DFT results

Crystal  Space group  System  Theory  Remark  Result
HF adsorbed on bare 4H-SiC(11-20)  -  coverage 0.93 per nm², reacted: split into F (on Si) and H (on C), 1 F-H bond opened  r2SCAN+rVV10  -  summed Bader charge over the original adsorbate atoms -0.84 e; VL shift upon adsorption 0.04 eV
pristine RuAl (110) facet  -  surface Ru atom (bonded to 6 Al and 4 Ru, and to N of the adsorbate; 0.2 Å above the adsorbate-free surface's top heavy atom) beside intact adsorbed HNEt2, adsorption density 1.00 nm⁻²  PBEsol ΔSCF on r2SCAN+rVV10 geometries  its lab check passed, but had no case like this; its calibration, in a metal, may not carry over  E$_{B}$(Ru 3d5/2) (E$_{F}$ = 0, calibrated to one experimental line) 278.85 eV
zinc-blende GaSb  F-43m  H on Sb's site  DD-RSH-CAM  -  distance between H and its nearest neighbor Ga in the +2 charge state 1.62 Å; displacement of H from the lattice site in charge state +2 0.87 Å; distance between H and its nearest neighbor Ga in the 0 charge state 1.61 Å; displacement of H from the lattice site in charge state 0 0.99 Å; distance between H and its nearest neighbor Ga in the -2 charge state 1.66 Å; displacement of H from the lattice site in charge state -2 1.19 Å
hydroxylated monoclinic HfO2(-111), with 2.3 terminal OH and 2.3 bridging OH per nm²  -  surface Hf atom (bonded to 6 O, and to Cl of the adsorbate; 1.6 Å below the adsorbate-free surface's top heavy atom; one of 2 alike) beside the adsorbed product of the step O-H* + SiCl4 → O-SiCl3* + HCl, coverage 0.76 per nm²  HSE06 ΔSCF on r2SCAN+rVV10 geometries  its lab check passed, but had no case like this; its calibration, in a metal, may not carry over; the product may have lower forms; less sure for a transition metal in a compound  E$_{B}$(Hf 4f7/2) (adsorbate-free surface E$_{vac}$ = 0, calibrated to one experimental line) 21.58 eV
Si(111), with one F on each top Si atom  -  etch step (*Si)3Si• + CH3F(g) → (*Si)3SiF + CH3(g) (the dangling bond taking F from CH3F), 1.15 nm² cell  rev-vdW-DF2//r2SCAN+rVV10  r2SCAN+rVV10 missed its lab check on barriers; its electronic state is in doubt; semilocal DFT tends to lower or remove radicals' barriers  activation energy E$_{a}$, referenced to the adsorbed state 0.39 eV; E$_{TS}$ relative to the separated reactants 0.13 eV; reverse activation energy from the adsorbed products 0.94 eV; E$_{a}$,overall (largest rise from any state to a later one, incl. desorption) 0.39 eV
an extra Ca atom in amorphous silicon oxycarbide with 9% C and no H  -  mean over cells' lowest sites  r2SCAN+rVV10 on r2SCAN geometries  not checked against measurements; the glass is a bond-switching model; a charge between them is left out, as it didn't stay on the guest  (2+/0) transition level above the valence band 2.84 eV
amorphous In-Ga-Zn oxide (In:Ga:Zn = 1:3:6)  -  O atom (neighbours Ga at 1.80 Å (which has 3 O), Ga at 1.85 Å (3 O), Zn at 2.03 Å (4 O); 2.58 Å from the defect) at an O vacancy holding one H (charge -1; as H on metal; the missing O was bonded to 1 Ga and 3 Zn; nearest metals Ga at 1.8 Å, Zn at 1.9 Å, Zn at 2.2 Å, Zn at 2.6 Å and Zn at 3.3 Å)  DFT (r2SCAN)  such values missed their lab check; a learned potential made the glass; metals trap two of the electrons, and in HSE06 such forms are almost never as stable as charge +1  ¹⁷O QCC (C_Q) 4.13 MHz; η (EFG) 0.64
gas-phase dissociative ionization e⁻ + W(NtBu)(NMe2) → W(NtBu) + NMe2⁺ + 2 e⁻  -  -  PBE0-D3(BJ)//ωB97X-D3(BJ)  not checked against measurements; a ground state's spin is unsure; the ion is taken intact, though it has a lower isomer  thermochemical threshold E$_{th}$(0 K) 12.25 eV
amorphous Ta2O5 with 4.7 OH per nm²  -  reaction O-H* + Si(nPr)(OMe)3 → O-Si(nPr)(OMe)2* + MeOH (Si(nPr)(OMe)3 = trimethoxy(propyl)silane), 1.27 nm² cell, gas at 10 Pa  transition-state theory on optB88-vdW//r2SCAN+rVV10  r2SCAN+rVV10 missed its lab check on sticking probabilities; one patch of a glass that a learned potential made; other bonds change too; the saddle may be that of another motion; the slab has a lower form  base-10 logarithm of the reverse rate coefficient in s⁻¹ at 250 °C -2.9
transition state of the gas-phase reaction CoCp2 + Si(NH2)4 → Co(NHSi(NH2)3)Cp + CpH  -  quartet path; second reactant: a molecular model of an amino group; surface modeled: silicon nitride  ωB97X-D3(BJ)  another of the model's groups binds in the highest saddle, which may lie too low  magnitude of the imaginary wavenumber 1096 1/cm; Co–N bond length (additional bond between the reactants) 2.19 Å; Mayer bond order (MBO) of the additional Co–N bond linking the reactants 0.38; sum of Hirshfeld charges on the atoms of the first reactant -0.02 e; net spin population on the first reactant fragment 2.87
H interstitial in 1:2:1 (In:Ga:Zn) amorphous In-Ga-Zn oxide  -  171-atom cell, configuration 1, Fermi energy at the conduction band edge, ½H$_{2}$ reference  hybrid DFT (HSE06)  a learned potential made the glass; not checked against measurements; includes a lasting rearrangement of the glass  minimum formation energy across sites in the -1 charge state (O–H configuration with two electrons trapped nearby) 0.26 eV
adsorbed SiH$_{3}$ on bare Rh(111)  -  coverage 1.01 per nm², reacted: split into SiH (on Rh) and 2 × H (on Rh), 2 Si-H bonds opened  vdW-DF2  -  shortest Si_ads–Rh_surf bond distance 2.33 Å